crystal	space group	case	method	result
Zn3SSeTe	#44	+1.5% uniaxial strain parallel to [010]	PBEsol	electron effective mass 0.10 m_e
wolframite nickel(II) tungstate	-	AFM ↑↑↓↓	HSE06	magnetic moment 0.0 μB/atom